Computed values

According to HISS, a defect pair of a Mg substitutional on Hf and an O-site vacancy in HfZrO4 [No. 7] (on the O site with 2 Hf + 1 Zr neighbours at a mean 2.11 Å, net spin 0 μB at charge +2 and 1 μB at charge +1) (remark: one charge is never the lowest (negative U); this method missed its lab check) has a double donor level (+2/+1) above Ev of 1.77 eV and a double donor level (+2/+1) below Ec of 4.72 eV.

At the G0W0@r²SCAN + r²SCAN+rVV10 relaxation energies level, P on Mg's site in MgZnSe2 [P-4m2] (an ordered alloy) (remark: the host's gap may be too narrow; not converged with the cell's size; not checked against measurements) shows a donor level (+1/0) above Ev of 2.13 eV and an acceptor level (0/-1) above Ev of 2.75 eV.

At the DFT-HSE06 level, a La substitutional on Hf in HfO2 [No. 29] (net spin 1 μB at charge 0 and 0 μB at charge -1) (remark: the same atoms are lower as another defect) shows an acceptor level (0/-1) above Ev of 0.76 eV and an acceptor level (0/-1) below Ec of 5.33 eV.

At the DFT-r2SCAN level, a defect pair of a F substitutional on O and a P substitutional on Si in sinoite (Si2N2O) (in its lowest form at each charge) (remark: not checked against measurements) shows a donor level (+1/0) above Ev of 1.66 eV, a pressure coefficient of the (+1/0) transition level relative to the valence band maximum of 40 meV/GPa and a d[EC − ε(+1/0)]/dP of 27 meV/GPa.

According to DD-r²SCAN, a defect pair of a Ge substitutional on Al and a Si substitutional on Al in sapphire (Al2O3) (in its lowest form at each charge) (remark: not checked against measurements) has a transition level (0/-2) above Ev of 7.87 eV, a pressure coefficient of the (0/-2) transition level relative to the valence band maximum of 47 meV/GPa and a d[EC − ε(0/-2)]/dP of 3 meV/GPa.

According to DFT-HSE06, the Au interstitial in rutile GeO2 [No. 136] (remark: a lower state may be missing; spin-orbit coupling matters here, and is left out; less sure for a partly filled d or f shell; the host's gap may be too narrow; this method missed its lab check) has a transition level (+4/+3) above Ev of 0.68 eV, a transition level (+4/+3) below Ec of 3.09 eV, a triple donor level (+3/+2) above Ev of 1.19 eV, a triple donor level (+3/+2) below Ec of 2.59 eV, a double donor level (+2/+1) above Ev of 2.11 eV and a double donor level (+2/+1) below Ec of 1.66 eV.

At the DFT-HSE06 level, a Ti substitutional on Ga in GaSb (in its lowest form at each charge) (remark: not checked against measurements) shows an acceptor level (0/-1) above Ev of 0.49 eV, a pressure coefficient of the (0/-1) transition level relative to the valence band maximum of 10 meV/GPa and a d[EC − ε(0/-1)]/dP of 143 meV/GPa.

At the G0W0@r²SCAN + r²SCAN+rVV10 relaxation energies level, a Bi substitutional on Te in Mg3CdTe4 [No. 215] (an ordered alloy) (remark: spin-orbit coupling matters here, and is left out; the host's gap may be too narrow; not converged with the cell's size; not checked against measurements) shows an acceptor level (0/-1) above Ev of 1.47 eV.

According to DFT-r2SCAN, Li on Ga's site next to Zn on Ga's site in wurtzite GaN [P63mc] (net spin 2 μB at charge +1 and 1 μB at charge 0) (remark: the spin is unsure; this method missed its lab check) has a donor level (+1/0) above Ev of 0.07 eV and a donor level (+1/0) below Ec of 2.30 eV.

At the DFT-r2SCAN level, the Ru interstitial in 4H-SiC (net spin 1 μB at charge -1 and 0 μB at charge -2) (remark: this method missed its lab check) shows a double acceptor level (-1/-2) above Ev of 2.09 eV and a double acceptor level (-1/-2) below Ec of 0.52 eV.

According to DFT-r2SCAN, C on O's site next to interstitial K in alpha-quartz SiO2 [P3221] (net spin 0 μB at charge +3 and 1 μB at charge +2) (remark: it has rearranged away from the named sites; the same atoms are lower as another defect; the pair isn't bound at some charges; an unsure charge correction; this method missed its lab check) has a triple donor level (+3/+2) above Ev of 0.00 eV and a triple donor level (+3/+2) below Ec of 6.60 eV.

According to DFT-r2SCAN, silver interstitial in hydrogenated SiCN glass, 21 at.% hydrogen (mean over cells' lowest sites) (remark: not checked against measurements; the glass is a bond-switching model; charge or spin leaves the guest in some cells; the guest binds to a flaw of the glass in some cells) has a donor level (+1/0) above Ev of 1.35 eV.

According to G0W0@r²SCAN + r²SCAN relaxation energies, a Br substitutional on O in YAG (Y3Al5O12) (remark: an unsure finite-size correction; the carriers may be the host's own; a charge may not be stable; the host's gap may be too narrow; not converged with the cell's size; not checked against measurements) has a transition level (+4/+2) above Ev of 0.52 eV.

According to DFT-r2SCAN, F on O's site next to Ga on Zr's site in monoclinic ZrO2 [P21/c] (in its lowest form at each charge) (remark: one charge would lose its carrier to a band; not checked against measurements) has a transition level (0/-2) above Ev of 4.25 eV, a pressure coefficient of the (0/-2) transition level relative to the valence band maximum of 47 meV/GPa and a d[EC − ε(0/-2)]/dP of -46 meV/GPa.

According to DFT-HSE06, vanadium (V, which isn't a vacancy) on B's site in BN [F-43m] (net spin 2 μB at charge 0 and 3 μB at charge -1) has an acceptor level (0/-1) above Ev of 5.45 eV and an acceptor level (0/-1) below Ec of 0.34 eV.

At the DD-r²SCAN level, a W substitutional on Ti in rutile TiO2 [No. 136] (net spin 0 μB at charge +2 and 1 μB at charge +1) (remark: depends on the cell's size) shows a double donor level (+2/+1) above Ev of 3.06 eV and a double donor level (+2/+1) below Ec of 0.42 eV.